Computed values

Crystal; Space group; System; Functional; Remark; Result
N transport along the coincidence interface of Mo(110) with TiN(111), Ti-terminated; -; lattices matched 14:13 by surface cells, in-plane rotation 0.8°, TiN lattice strained to fit by 0.2% and -2.7%; PBEsol; "the same calculation in r2SCAN missed its lab check; an idealized interface"; "Em(N_i) along [-111] 2.24 eV; Em(N_i) along [1-12] 2.24 eV"
the gas-phase abstraction Mo((CH3)3CN)2(N(CH3)2)2 + H → Mo((CH3)3CN)2(CH3NCH2)(N(CH3)2) + H2; -; -; transition-state theory with Eckart tunneling on PW6B95-D3(BJ)//ωB97X-D3(BJ); not checked against measurements; "log10 of the high-pressure-limit rate constant (cm³ molecule⁻¹ s⁻¹) at 100 °C -11.3; log10 of the high-pressure-limit rate constant (cm³ molecule⁻¹ s⁻¹) at 200 °C -11.2; log10 of the high-pressure-limit rate constant (cm³ molecule⁻¹ s⁻¹) at 300 °C -11.1; log10 of the high-pressure-limit rate constant (cm³ molecule⁻¹ s⁻¹) at 400 °C -11.0"
hydroxylated hexagonal La2O3(0001) at a coverage of 10.0 OH per nm²; -; "reaction O-La(C5H5)2* + H2O → O-La(C5H5)(OH)* + CpH (co-reactant's ligand exchange; following O-H* + LaCp3 → O-La(C5H5)2* + CpH; the grafted La is bonded to one O and two OH of the surface), A = 1.20 nm² per surface cell"; RPBE//r2SCAN+rVV10; "not checked against measurements; the reference surface relaxed to a lower form; the surface rearranged as it relaxed"; "adsorption energy before reaction (negative if bound) -0.35 eV; reaction energy from separated reactants to separated products -0.43 eV; E_rxn with the gaseous product still adsorbed, relative to the separated reactants -0.21 eV; desorption energy of the gaseous product -0.22 eV"
amorphous In-Zn-O with In:Zn = 1:2; -; "Zn atom (with a share of the trapped electrons; neighbours O at 1.92 and 1.99 Å; nearest metal Zn at 2.43 Å; 4.69 Å from the defect) at interstitial H (charge -1; as a hydroxyl; nearest metals Zn at 2.5 Å, Zn at 2.5 Å, In at 2.7 Å, In at 2.9 Å and Zn at 3.0 Å)"; HSE06 ΔSCF on r2SCAN geometries; "not checked against measurements; a learned potential made the glass; it may ionize in a larger cell; metals trap two of the electrons, and in HSE06 such forms are almost never as stable as charge +1; includes a lasting rearrangement of the glass; without the cell's charged background, about 0.2 eV higher per unit of positive charge"; Zn 2p chemical shift in binding energy, referenced to the average of all Zn sites in the defect-free film 0.32 eV
diamond cubic Si; Fd-3m; Ga on Si's site next to interstitial Cr, charge 0, spin 5/2, about C3v symmetry, nucleus: Cr with 9 Si at 2.50 to 2.76 Å and 1 Ga at 2.51 Å, part of the defect and with the most spin; HSE06; "transition-metal guests' couplings missed their lab check; the orbital term is left out, and may be large"; "isotropic ⁵³Cr hyperfine coupling constant 17.5 MHz; axial part (A∥ − A_iso)/2 of the ⁵³Cr hyperfine tensor -0.15 MHz"
zincblende GaAs; -; vacancy–Sn defect pair (V_As–Sn_Ga), most stable geometry for each charge state; r2SCAN; -; "charge-state transition level (2+/0) referenced to the VBM 0.41 eV; shift per unit pressure of the (+2/0) defect level measured from the valence band edge, ET − EV -56 meV/GPa; rate of change with pressure of EC − ET for the (+2/0) level 167 meV/GPa"
SiH2Cl2* → SiH2Cl* + Cl* step on TaSi2(10-12) with Si termination and 9.2 Cl per nm² preadsorbed; -; in-plane cell area 1.53 nm²; r2SCAN+rVV10//rev-vdW-DF2; "the same calculation in rev-vdW-DF2 missed its lab check on clean surfaces' barriers; the surface itself rearranges; the layer rearranges into a higher form than its reference, and a lower one may exist; an adsorbed state may be short-lived; the layer has a lower arrangement that the search missed; counts from the reactant's rearranged layer; the top may be too high, as its layer is in a higher form than the reactant's; may include a further rebuilding of the surface; the layer is metastable; only an estimate, as no saddle converged"; reverse activation energy relative to the separately adsorbed products 1.52 eV
the reaction Al(C2H5)* + H* → Al* + C2H6* on Al/Cu-terminated η2-CuAl(001) (axes b < c < a); -; -; optB88-vdW//rev-vdW-DF2; this method puts whole depositions too far uphill; energy of reaction with all species adsorbed separately -0.08 eV
N on O's site near the interface of amorphous SiO2 on amorphous InGaZnO4; -; 1.3 Å into the amorphous InGaZnO4 from interface 1, at a site bonded to 1 Ga + 2 In; HISS; "one site in one model; includes a wider rearrangement of the stack; not converged with the cell's size; an unsure charge correction; the same calculation in HSE06 missed its lab check"; Hubbard U of the defect level, U_eff, with q = +3 as the middle charge state -0.83 eV
β-Ga2O3; -; Si–Fe defect pair (Si_Ga–Fe_Ga), most stable geometry for each charge state; r2SCAN; "the pair may not be bound; the supercell may bias an open shell's anisotropy; not checked against measurements"; "lowest of the three principal elastic dipole components, charge +2, Fermi level pinned to the VBM (positive = lattice dilation) -8.1 eV; P2 (principal elastic dipole components ordered P1 ≤ P2 ≤ P3, positive = expansive), q = +2, EF = E_VBM -7.2 eV; P1 in the +2 charge state for EF = Ev (elastic dipole principal values ordered P1 ≥ P2 ≥ P3, positive for dilatation of the crystal) -2.2 eV"
C-type Y2O3; -; Ge–Ca defect pair (Ge_Y–Ca_Y), charge 0, on the Y site with 6 O at 2.25 to 2.33 Å, atom: Ge with 4 O at 1.80 to 1.82 Å, part of the defect; HSE06 ΔSCF on r2SCAN geometries; such values missed their lab check; Ge 2p XPS chemical shift vs. Ge on the Y site (q = +1) -0.30 eV
an adlayer of MoO2 on Mo(321); -; 1.11 nm² cell; rev-vdW-DF2; "not checked against measurements; at best metastable in rev-vdW-DF2"; "ΔE_ads per adsorbate (mean, 9.0 nm^-2, negative = exothermic) -6.43 eV; ΔE_ads per adsorbate (mean, 10.8 nm^-2, negative = exothermic) -5.61 eV"
ordered Mg0.125Zn0.875Se; F-43m, cubic; As on the Zn site, atomically ordered alloy, substitution at the 4b Wyckoff site, 4 neighbouring Se atoms, average site–Se distance 2.47 Å; r2SCAN with HSE06 band edges; "a charge may not be stable; the host's gap may be too narrow"; "charge-state transition level (2+/+) referenced to the VBM 0.13 eV; charge-state transition level (2+/+) under the CBM 2.37 eV"
Al3Cu2; P-3m1, trigonal; unsupported Ø 0.62 nm nanowire with [10-10] axial orientation, made, 15 atoms per unit cell, composition Al9Cu6; RPBE on rescaled r2SCAN geometries; "not checked against measurements; run without spin, though it may be magnetic"; "formation energy per atom relative to the parent bulk crystal at 0 K 0.712 eV per atom; effective surface energy γ_eff at 0 K (excess energy per nominal area) 1.18 J m-2"
ligand-exchange reaction (cod)Pt(CH3)2 + SiH2Cl2 → (cod)PtH(CH3) + SiHCl2CH3 in the gas phase; -; cod: 1,5-cyclooctadiene; transition-state theory with Eckart tunneling on PW6B95-D3(BJ)//ωB97X-D3(BJ); "not checked against measurements; part of the path wasn't followed, so the barrier may be higher"; "log10 of the high-pressure-limit rate constant (cm³ molecule⁻¹ s⁻¹) at 100 °C -23.1; log10 of the high-pressure-limit rate constant (cm³ molecule⁻¹ s⁻¹) at 200 °C -21.6; log10 of the high-pressure-limit rate constant (cm³ molecule⁻¹ s⁻¹) at 300 °C -20.7; log10 of the high-pressure-limit rate constant (cm³ molecule⁻¹ s⁻¹) at 400 °C -20.0"
bare GaSb(110) surface; -; "reaction Ga(CH3)3(g) → Ga(CH3)2* + CH3* (dissociative adsorption; Ga(CH3)2 goes to the Sb atom and CH3 to the Ga atom) at two bonded surface atoms (bare Ga and bare Sb), A = 1.58 nm² per surface cell"; transition-state theory on RPBE//r2SCAN+rVV10; r2SCAN+rVV10 missed its lab check on barriers; "base-10 logarithm of the per-site rate (s⁻¹, per free site) of barrier crossing from the gas at 1 Torr and 400 °C -5.2; base-10 logarithm of the per-site rate (s⁻¹, per free site) of barrier crossing from the gas at 1 Torr and 550 °C -4.3; base-10 logarithm of the per-site rate (s⁻¹, per free site) of barrier crossing from the gas at 1 Torr and 700 °C -3.7"
monoclinic HfO2; P21/c; Sr on Hf's site next to interstitial H, charge 0, spin 1/2, about C1 symmetry, nucleus: Hf with 7 O at 2.02 to 2.44 Å, 2.03 Å from the atom with the most spin; PBEsol on HSE06 geometries; "this charge is never the stable one; the isotropic part lacks core polarization"; "¹⁷⁷Hf Fermi contact hyperfine interaction -16.8 MHz; axial part (A∥ − A_iso)/2 of the ¹⁷⁷Hf hyperfine tensor -0.71 MHz"
LaAlO3 (amorphous); -; reaction Al-O + CH3OH → Al-OCH3 + H-O of one molecule with one Al-O bond, one typical scissile bond of 1.81 Å, first coordination shell of the attacked Al: 4 O, of the leaving O: 2 Al, 2 La at 94°, 97° and 158° from the bond; PBE0-D3(BJ) on r2SCAN+rVV10 geometries; "barely checked against measurements; a learned potential made the glass; other bonds change too; probably about 0.2 eV too low, to judge by coupled cluster on molecules; the search is unsure in glasses with a metal; includes the molecule's move from another atom, where it may react more easily; the attacked bond doesn't fully break"; activation barrier ΔE‡ referenced to the molecule's most stable precursor state at the bond 0.93 eV
amorphous Ga-Zn-O with Ga:Zn = 1:5; -; "O atom (neighbours Zn at 1.84 Å (which has 4 O), Zn at 1.88 Å (4 O), Zn at 1.89 Å (4 O); 3.08 Å from the defect) at an O vacancy holding two H (charge 0; as two H on metals; the missing O was bonded to 4 Zn; nearest metals Zn at 2.0 Å, Zn at 2.1 Å, Zn at 2.4 Å, Zn at 2.8 Å and Zn at 2.9 Å)"; r2SCAN ΔSCF; "not checked against measurements; a learned potential made the glass; includes a lasting rearrangement of the glass"; O 1s chemical shift in binding energy, referenced to the average of all O sites in the defect-free film -0.84 eV
CoCp2 adsorbed on Co/Si-terminated CoSi(100) precovered with 5.1 CH3 per nm²; -; 1.56 nm² cell; rev-vdW-DF2; -; "net Bader charge of the adsorbate 0.29 e; ΔΦ (after minus before adsorption) -0.74 eV; highest harmonic wavenumber of the adsorbate 3154 cm^-1"
α-Ge; -; S–S defect pair (S_Ge–S_Ge), at the measured lattice, charge +2, D3d symmetry, local vibrational mode: the highest of 2, shared by the defect's S and S, 2-fold degenerate; PBEsol; -; vibrational wavenumber in the harmonic approximation using a cell with 64 sites and a single k point 299 cm^-1
RhCl(CO)2* → RhCl(CO)* + CO* on NH-precovered Rh(211) (7.5 NH/nm²); -; in-plane cell area 1.07 nm²; harmonic transition-state theory on RPBE//rev-vdW-DF2; "the layer rearranges into a higher form than its reference, and a lower one may exist; an adsorbed state may be short-lived; may be too fast, as any rise to the separated fragments isn't counted"; "log10 k_fwd (s⁻¹) at 200 °C 10.9; log10 k_fwd (s⁻¹) at 300 °C 11.2; log10 k_fwd (s⁻¹) at 400 °C 11.5"
polar orthorhombic Hf0.5Zr0.5O2 (space group Pca2_1) with 6.25% of the cations replaced by Al and 6.25% by P; -; zero stress, one Hf14Zr14Al2P2O64 special quasirandom structure (SQS); PBEsol; not checked against measurements; "a lattice parameter 5.251 angstrom; lattice constant b 5.002 angstrom; unit-cell edge c 5.069 angstrom"
monoclinic HfO2(001) on amorphous SiO2; -; "Si atom (bonded to 3 O at 1.61 to 1.67 Å and 1 Si at 2.47 Å; 1.3 Å from the defect's centre; 5.0 Å into the amorphous SiO2 from the interface) at an O vacancy (charge 0; 4.9 Å into the amorphous SiO2 from the interface) in a stack"; HSE06 ΔSCF; "atoms' shifts narrowly missed their lab check; one small model of the interface; the frozen core made Si's shifts 12% too large in test molecules"; defect-induced shift in the Si 2p binding energy of the same atom -0.52 eV
uncovered Cu(111) substrate; -; one impact of a neutral 25 eV Xe atom, normal impact on a slab at 0 K, aimed 0.1 Å away from the topmost Cu, with a top Cu atom 0.10 Å off the incident axis and another Cu, 2.1 Å deep, 1.36 Å off it, taken when the force acting on the projectile is strongest; r2SCAN; "not checked against measurements; one trajectory, not a mean"; potential energy relative to the slab at rest and the projectile at infinity 9.54 eV
the gas-phase dissociative ionization e⁻ + ScCl2(NEt2) → ScCl(NEt2)⁺ + Cl + 2 e⁻; -; -; ωB97M-V//ωB97X-D3(BJ); not checked against measurements; 0 K thermochemical threshold energy 11.04 eV
beta-ZrF4 (-111); -; ligand transfer F* + SiCl2(CH3)2 → Cl* + SiFCl(CH3)2, which hands Cl to a top Zr atom (originally bonded to 6 F), surface area of 1.80 nm² per cell; HSE06-D3(BJ)//r2SCAN+rVV10; not checked against measurements; "adsorption energy before reaction (negative if bound) -0.70 eV; reaction energy from the separated reactants to the separated products -0.18 eV; energy change from the separated reactants to the products as adsorbed, desorption not included -0.70 eV; product desorption energy 0.52 eV"
gaseous BCl2(NSi2H6); -; name: dichloro(disilylamino)borane; binary-encounter-Bethe (BEB) theory on G0W0 levels//ωB97X-D3(BJ); not checked against measurements; electron energy at the ionization cross section maximum 68 eV
wurtzite ZnO; -; vanadium on the Zn site, most stable geometry for each charge state; HSE06; not checked against measurements; "relaxation volume for q = +2, EF at the VBM 6.5 Å3; relaxation volume for q = +2, EF at the CBM 11.6 Å3; rate of change of the formation energy with equibiaxial tensile strain in (001), charge +2, Fermi level at the top of the valence band -100 meV/%; rate of change of the formation energy with uniaxial-stress tensile strain along [100], q = +2, Fermi energy at the valence band edge, lowest value over orientations -31 meV/%; maximum strain derivative of the defect formation energy over orientations, uniaxial tension along [100], charge state +2, Fermi level at the VBM -23 meV/%"
wurtzite GaN co-doped with Mg (6.25% of cation sites) and W (2.08% of cation sites); -; no applied stress, one quasirandom Ga44Mg3WN48 supercell, single-domain homogeneous reversal by way of the h-BN-type structure; r2SCAN; "the same calculation in r2SCAN+rVV10 missed its lab check; real films switch at far lower fields"; "intrinsic switching field from the maximum slope of the energy path, forward 36.0 MV/cm; Ec,int from the path's maximum slope, backward direction 36.7 MV/cm"
gaseous ZrCl2(OEt); -; name: dichloro(ethoxo)zirconium; binary-encounter-Bethe (BEB) theory on G0W0 levels//ωB97X-D3(BJ); not checked against measurements; "electron-impact total ionization cross section (TICS) at 50 eV 18.1 Å²; electron-impact total ionization cross section (TICS) at 70 eV 19.1 Å²; electron-impact total ionization cross section (TICS) at 100 eV 18.5 Å²; electron-impact total ionization cross section (TICS) at 200 eV 14.5 Å²; electron-impact total ionization cross section (TICS) at 500 eV 8.49 Å²; electron-impact total ionization cross section (TICS) at 1000 eV 5.13 Å²"
cleavage of the Ge-H bond of Ge(SiH3)3-H (a cluster model of SiGe) by HF2⁻ with NH4⁺ in aqueous solution; -; 3 extra explicit H2O, [preassociated etchant] = 1 M, direct route, no adduct; r2SCAN-D4/SMD//B3LYP-D4; this method missed its lab check; "Gibbs free energy of the reactant complex relative to the separated reactants at 25 °C 25.6 kJ mol⁻¹; Gibbs energy of the transition state relative to the separated reactants (2 Ge-F bonds form, Ge-H breaks and H transfer, 25 °C) 125.0 kJ/mol; G_rel of the product complex (25 °C, reference: infinitely separated reactants) 24.6 kJ mol⁻¹"